First-principles data

| Crystal | Space group | Theory | Remark | Magnetization M [Bohr magnetons per atom] |
|---|---|---|---|---|
| KClO₄ | C2/c, #15 | r²SCAN | - | 0.00 |
| BaZnGa | P6/mmm, #191 | r²SCAN | - | 0.00 |
| Sr2Ca | P-3m1 | GGA-PBEsol | - | 0.00 |
| BC8N | Pc | r2SCAN+rVV10 | - | 0.00 |
| MnPt₆In | Fm3̄m, #225 | r²SCAN | - | 0.00 |
| γ-In2Se3 | P61 | r²SCAN | - | 0.00 |
| Li₅NdCu₂ | Cmcm, #63 | r²SCAN | 4f moments left out | 0.00 |
| MnPdCuGe | I4̄m2, #119 | r²SCAN | - | 1.04 |